DFT results

LaZrNO2 [Pnma], C substituting for N, 1 in 8 by PET-OMat-S (machine-learned potential) -> substitution energy 3.83 eV
A15 Nb3Sn [Pm-3n], Au substituting for Sn, 1 in 8 by r2SCAN+SOC -> substitution energy 0.49 eV